Calculated properties

When AlAuGa2La (Imm2, orthorhombic) is calculated with r2SCAN, the elastic constant (C44) is 60.3 GPa, the elastic constant (C55) is 54.6 GPa and the elastic constant (C66) is 51.1 GPa. We ran r2SCAN on Al3GaRh2Sc2 (Cm, monoclinic) and found that its states at the Fermi level per eV per atom of its element (Sc 3d) is 0.88, its states at the Fermi level per eV per atom of its element (Rh 4d) is 0.37, its states at the Fermi level per eV per atom of its element (Ga 4s) is 0.042, its states at the Fermi level per eV per atom of its element (Ga 4p) is 0.41 and its states at the Fermi level per eV per atom of its element (Al 3p) is 0.41.